Computed values

Formula & Symmetry & Functional & Result \\
\hline
PtCuSi & F$\bar{4}$3m & r²SCAN & average Pt Bader charge -1.33 e; average Cu Bader charge 0.19 e; average Si Bader charge 1.14 e \\
ordered TiPdAgIn$_{0.5}$Al$_{0.5}$ & P$\bar{4}$m2 & r²SCAN & average Ti Bader charge 1.42 e; average Pd Bader charge -1.40 e; average Ag Bader charge -0.81 e; average In Bader charge 0.16 e; average Al Bader charge 1.41 e \\
SrCa2Pd & Pnma & r²SCAN & average Sr Bader charge 1.06 e; average Ca Bader charge 0.89 e; average Pd Bader charge -2.84 e \\
CsTl$_2$FeF$_6$ & P2$_1$/c & r2SCAN+U & average Cs Bader charge 0.91 e; average Tl Bader charge 0.87 e; average Fe Bader charge 2.13 e; average F Bader charge -0.80 e \\
LiSr$_3$RuO$_6$ & R$\bar{3}$c & r²SCAN & average Li Bader charge 0.91 e; average Sr Bader charge 1.59 e; average Ru Bader charge 2.04 e; average O Bader charge -1.29 e \\
ScMg2CBi & P4/mmm & r²SCAN & average Sc Bader charge 1.63 e; average Mg Bader charge 1.62 e; average C Bader charge -2.80 e; average Bi Bader charge -2.07 e \\
Tl$_3$Br$_2$Cl & Immm & r2SCAN+rVV10 & average Tl Bader charge 0.69 e; average Br Bader charge -0.67 e; average Cl Bader charge -0.73 e \\
TlPTeO$_5$ & P$\bar{1}$ & r²SCAN & average Tl Bader charge 0.84 e; average P Bader charge 3.86 e; average Te Bader charge 2.49 e; average O Bader charge -1.44 e \\
CsPdH$_3$ & P6$_3$/mmc & r²SCAN & average Cs Bader charge 0.78 e; average Pd Bader charge 0.04 e; average H Bader charge -0.28 e \\
Mg$_4$Au$_5$Al & P4/mmm & r²SCAN & average Mg Bader charge 1.62 e; average Au Bader charge -1.66 e; average Al Bader charge 1.82 e \\
Y2Rh2Sn3 & C2/m & r²SCAN & average Y Bader charge 1.65 e; average Rh Bader charge -1.35 e; average Sn Bader charge -0.21 e \\
FeHf$_2$F$_{11}$ & Ibam & r2SCAN+U & average Fe Bader charge 2.21 e; average Hf Bader charge 2.94 e; average F Bader charge -0.74 e \\
TlBS$_2$ & R$\bar{3}$c & r2SCAN+rVV10 & average Tl Bader charge 0.64 e; average B Bader charge 1.77 e; average S Bader charge -1.21 e \\
MgHfRhZn & F-43m & r²SCAN & average Mg Bader charge 1.58 e; average Hf Bader charge 1.47 e; average Rh Bader charge -2.15 e; average Zn Bader charge -0.90 e \\
Sc$_5$Sn$_3$Se & P6$_3$/mcm & r²SCAN & average Sc Bader charge 1.47 e; average Sn Bader charge -1.97 e; average Se Bader charge -1.44 e \\
Gd$_3$O$_4$Cl & Cmcm & r²SCAN & average Gd Bader charge 2.12 e; average O Bader charge -1.38 e; average Cl Bader charge -0.84 e \\
La$_2$GeS$_5$ & Pbam & r²SCAN & average La Bader charge 1.91 e; average Ge Bader charge 1.32 e; average S Bader charge -1.03 e \\
ordered Zr$_{1.5}$Ti$_{0.5}$Cu & P4/mmm & r²SCAN & average Zr Bader charge 0.73 e; average Ti Bader charge 0.28 e; average Cu Bader charge -1.23 e \\
Mn$_5$Ru$_6$Ga & Cmmm & r²SCAN & average Mn Bader charge 0.72 e; average Ru Bader charge -0.66 e; average Ga Bader charge 0.36 e \\
CsK3Au2H6 & P-3m1 & r²SCAN & average Cs Bader charge 0.80 e; average K Bader charge 0.80 e; average Au Bader charge -0.42 e; average H Bader charge -0.39 e \\
PtZnIn4 & P4/mmm & r²SCAN & average Pt Bader charge -1.31 e; average Zn Bader charge -0.35 e; average In Bader charge 0.41 e \\
MnPdPtO$_6$ & P$\bar{3}$1c & r²SCAN & average Mn Bader charge 1.98 e; average Pd Bader charge 1.54 e; average Pt Bader charge 1.73 e; average O Bader charge -0.88 e \\
Sn$_3$AsP$_2$ & I4/mmm & r²SCAN & average Sn Bader charge 0.86 e; average As Bader charge -0.74 e; average P Bader charge -0.92 e \\
LiTlSnBr$_6$ & P$\bar{3}$1c & r2SCAN+rVV10 & average Li Bader charge 0.91 e; average Tl Bader charge 0.73 e; average Sn Bader charge 1.80 e; average Br Bader charge -0.57 e \\